DFT results

diamond cubic silicon, Au–Na complex (Au_Si–Naᵢ), charge state -1, total spin 1/2, approximate point group C1 by HSE06 hybrid DFT => summed spin population Σρ(Au) 0.19 electrons, summed spin population Σρ(Na) 0.01 electrons, summed spin population Σρ(Si) 0.80 electrons